Calculated properties

formula	space group	theory	max. long-lived d moment (PM state) [μB]	maximum equal-time d-shell moment [μB]	mass enhancement m*/m
Sr-Ru-Rh compound Sr8RuRh3	Pm-3m	PBEsol+DMFT	0.151	1.217	1.050